First-principles data

Task: estimate the r²SCAN result for Hf3Ni2Si4 (110) (C2/m) (d_slab = 10.7 Å).
Answer: work function 3.75 eV

Q: What does HSE give for Y5Sc4Rh4 (110) (I4/m) (d_slab = 8.3 Å)?
A: The work function is 2.92 eV.

Q: What does r2SCAN+D3(BJ) give for the (001) surface of Nb8V2Mo (C2/m) (10.6 Å film)?
A: The work function is 3.84 eV.

Task: estimate the HISS result for a (11-20) film of Ni2CuIn2 (about 8 Å thick (on the ordered crystal's own axes)).
Answer: work function 4.40 eV

Task: estimate the r2SCAN+D3(BJ) result for the (010) surface of Y2Rh2Zn (Immm) (11.6 Å film).
Answer: work function 3.44 eV

Q: What does GGA-PBEsol give for CaAg2Ga (100) (Pnma) (d_slab = 7.7 Å)?
A: The work function is 2.94 eV.

Task: estimate the BEEF-vdW result for Fe4CoAl (101) (P4/mmm) (d_slab = 10.7 Å).
Answer: work function 4.29 eV

Q: What does r²SCAN give for V3Ni2 (001) (I4/mmm) (d_slab = 9.5 Å)?
A: The work function is 5.09 eV.

Task: estimate the r²SCAN result for UCuGa (10-10) (P63/mmc) (d_slab = 4.0 Å).
Answer: work function 4.59 eV

Q: What does HSE give for a 2D slab of Nb3Se2?
A: The work function is 4.07 eV.

Q: What does mBEEF give for a slab model of the (110) surface of ScPd (≈9 Å thick, Sc → Hf substitution at the outermost Sc sites)?
A: The work function is 3.11 eV.

Task: estimate the r²SCAN result for CrCo5 (100) (C2/m) (d_slab = 7.3 Å) (remark: doubtful).
Answer: work function 4.43 eV

Q: What does BLYP give for the (010) surface of Au4Cu5Zn (C2/m) (3.9 Å film)?
A: The work function is 4.54 eV.

Task: estimate the r²SCAN result for Sc4Zn3Al (11-20) (R-3m) (d_slab = 7.0 Å).
Answer: work function 4.00 eV

Task: estimate the GGA-PBEsol result for Nb2Mo2CN3 (110) (P2/m) (d_slab = 7.6 Å).
Answer: work function 3.74 eV

Q: What does r²SCAN give for Mo2Ru5 (0001) (R-3m) (d_slab = 15.5 Å)?
A: The work function is 4.75 eV.

Task: estimate the HISS result for a slab model of the (100) surface of BaRh2GeP (≈8 Å thick, Rh → Co substitution at the outermost Rh sites).
Answer: work function 3.70 eV

Q: What does GGA-PBEsol give for a (110) film of WRh (about 8 Å thick ({100} on the underlying cubic axes), with Ni for the outermost Rh)?
A: The work function is 4.41 eV.

Q: What does GGA-PBEsol give for Ru2CoNiAl4 (100) (I4/mmm) (d_slab = 6.2 Å)?
A: The work function is 4.93 eV.

Task: estimate the r²SCAN result for the (100) surface of Co2Ni (I4/mmm) (3.7 Å film).
Answer: work function 4.27 eV

Q: What does GGA-PBEsol give for Sc4GaGeC2 (11-20) (P-6m2) (d_slab = 4.9 Å)?
A: The work function is 3.20 eV.

Q: What does r²SCAN give for HfZrAg (110) (I4mm) (d_slab = 6.8 Å)?
A: The work function is 3.75 eV.

Q: What does AM05 give for a slab model of the (110) surface of SrCa4Mg (roughly 8 angstroms thick, using the ordered phase's crystallographic axes, outermost calcium atoms replaced by lanthanum)?
A: The work function is 1.87 eV.

Task: estimate the HSEsol result for PtAu (100) (Cmmm) (d_slab = 6.9 Å).
Answer: work function 4.88 eV